DFT results

r²SCAN + spin-orbit coupling predicts that Ba2HgTe2F2 in P-4m2 has a valence spin splitting of 9 meV, a valence spin splitting coefficient α of 0.30 eV Å, a conduction spin splitting of 8 meV and a conduction spin splitting coefficient α of 0.29 eV Å.
r²SCAN + spin-orbit coupling gives C8H14N2O5 in Cc a valence spin splitting of 0.00 meV and a conduction spin splitting of 0.00 meV.
r²SCAN + spin-orbit coupling gives orthorhombic C₃H₆KO₇P in #19 a valence spin splitting of 0.00 meV and a conduction spin splitting of 0.00 meV.
r²SCAN + spin-orbit coupling predicts that triclinic C₁₄H₂₂Cd₂N₆O₁₂ in #2 has a valence spin splitting of 0.00 meV, a valence spin splitting coefficient α of 0.00 eV Å, a conduction spin splitting of 0.00 meV and a conduction spin splitting coefficient α of 0.00 eV Å.
r²SCAN + spin-orbit coupling gives triclinic C₁₀H₁₂O₄N₂ in #2 a valence spin splitting of 0.00 meV, a valence spin splitting coefficient α of 0.00 eV Å, a conduction spin splitting of 0.00 meV and a conduction spin splitting coefficient α of 0.00 eV Å.
r²SCAN + spin-orbit coupling gives C4H12O3Si in P21/c a valence spin splitting of 0.00 meV, a valence spin splitting coefficient α of 0.00 eV Å, a conduction spin splitting of 0.00 meV and a conduction spin splitting coefficient α of 0.00 eV Å.
r²SCAN + spin-orbit coupling predicts that triclinic C₁₃H₁₄FIN₂ in #2 has a valence spin splitting of 0.00 meV, a valence spin splitting coefficient α of 0.00 eV Å, a conduction spin splitting of 0.00 meV and a conduction spin splitting coefficient α of 0.00 eV Å.
r²SCAN + spin-orbit coupling gives orthorhombic Ba₂SrCrN₄ in #59 a valence spin splitting of 0.00 meV, a valence spin splitting coefficient α of 0.00 eV Å, a conduction spin splitting of 0.00 meV and a conduction spin splitting coefficient α of 0.00 eV Å.
r²SCAN + spin-orbit coupling gives tetragonal SrYCoO₄ in #107 a valence spin splitting of 5 meV, a conduction spin splitting of 0.00 meV and a conduction spin splitting coefficient α of 0.06 eV Å.
r²SCAN + spin-orbit coupling predicts that Tl2TeI2Br4 in I4/m has a valence spin splitting of 0.00 meV, a valence spin splitting coefficient α of 0.00 eV Å, a conduction spin splitting of 0.00 meV and a conduction spin splitting coefficient α of 0.00 eV Å.
r²SCAN + spin-orbit coupling predicts that triclinic HgC₁₂N₆H₈Br₂ in #2 has a valence spin splitting of 0.00 meV, a valence spin splitting coefficient α of 0.00 eV Å, a conduction spin splitting of 0.00 meV and a conduction spin splitting coefficient α of 0.00 eV Å.
r²SCAN + spin-orbit coupling predicts that BiMgIO6 in P312 has a valence spin splitting of 5 meV and a conduction spin splitting of 670 meV.